According to BEEF-vdW, Ta2VN3 [#194] has an average volume per atom of 10.3 Å3/atom.

At the PBEsol level, low-pressure magnesium boronitride (remark: without LO-TO splitting) shows a highest-frequency Γ mode without LO–TO splitting of 1811 cm-1.

At the WC level, AuGeP2 [#122] shows a density of states within about 0.2 eV of the Fermi energy of 0.484 states/eV per atom.

At the HSE06 level, AuCNS [R3m] shows a computed band gap Eg of 2.02 eV.

According to r2SCAN+D3(BJ), TaNb2Te6H3 [#8] has a formation enthalpy of -0.53 eV atom⁻¹.

At the r2SCAN level, WZr4TiN6 [#99] shows a density of 8.303 g/cm^3, an average nearest-neighbour interatomic distance of 2.177 Å, a cell parameter a of 3.180 Å, a cell parameter along the c axis of 13.46 Å and an average of the 6 shortest interatomic distances from the W site of 2.228 Å.

According to HSE06, WH (tungsten monohydride) [#194] (-4.5% biaxial strain in the (0001) plane) has an average volume per atom of 8.2 Å3/atom.

At the PET-OMat-S (machine-learned potential) level, SrAg2SiS4 [#23] (remark: without LO-TO splitting) shows a highest-frequency Γ mode without LO–TO splitting of 490 cm-1.